DFT results

r2SCAN gives BaSr3Au4Sb4 [C2/m] an average distance from the Au site to its 3 nearest neighbors of 2.737 Å.